Computed values

compound, system, method, remark, mean nearest-neighbour distance of lanthanum [angstrom], minimum nearest-neighbor bond length d_min of La [angstrom], max. La NN distance [angstrom], displacement of the La atom from its ideal lattice site [angstrom], average first-shell distance around the replaced atom in the undoped lattice [angstrom]
InGaZnO4 (R3m) doped with lanthanum to 7.7×10²⁰ atoms/cm³ (6.25% of the indium sites), "layer-ordered structure (Ga and Zn on separate layers), neutral dopants in a periodic supercell, pristine r2SCAN lattice constants, 3m site symmetry", r2SCAN, not checked against measurements, 2.386, 2.383, 2.389, 0.02, 2.188